Calculated properties

bare MgO(100), surface Mg atom (bonded to 5 O, and to F of the adsorbate; 0.1 Å above the adsorbate-free surface's top heavy atom; one of 4 alike) beside intact adsorbed MoF6, coverage 0.71 per nm²
functional: HSE06 ΔSCF on r²SCAN+rVV10 geometries
remark: its lab check passed, but had no case like this; a bond of the surface opens
Mg 2p3/2 core-level shift with respect to the substrate line: 0.84 eV

bare TiN (100) substrate, Mg atom (bonded to 6 C, and to N of the surface) of intact adsorbed MgCp2, coverage 0.86 per nm²
functional: PBEsol ΔSCF on r²SCAN+rVV10 geometries
remark: not checked against measurements; partly dissociated, with a bond stretched by over 18%
core-level Mg 2p3/2 binding-energy shift (relative to Mg bonded to 10 C in gaseous MgCp2, after adding the adsorbate-free surface's work function): -2.33 eV